When a H$_\text{i}$ center in orthorhombic In$_{2}$AlAs$_{3}$ (space group Cmc2$_{1}$, #36) is calculated with r2SCAN+rVV10, against HSE06's band edges, the donor energy level below the bottom of the conduction band is 0.46 eV, the acceptor transition level relative to the valence band maximum is 0.79 eV, the ionization energy of the deepest defect level, measured from the nearer band edge is 0.46 eV and the formation energy of H_i⁺ at the VBM is 1.18 eV.
When a H$_\text{i}$ center in orthorhombic Sr$_{3}$SnS (space group Pnma, #62) is calculated with r2SCAN+rVV10, against HSE06's band edges, the donor energy level below the bottom of the conduction band is 0.87 eV, the acceptor transition level relative to the valence band maximum is 0.32 eV, the ionization energy of the deepest defect level, measured from the nearer band edge is 0.32 eV and the formation energy of H_i⁺ at the VBM is 0.34 eV.